Computed values

compound & space group & functional & result \\
\hline
Li$_{2}$GeSe$_{3}$ & Cc, #9 & HSE & computed E$_{g}$^dir 2.27 eV; computed fundamental gap including spin–orbit effects 2.20 eV \\
InPS & Pnma, #62 & r2SCAN+rVV10 & magnetic moment 0.00 Bohr magnetons per atom \\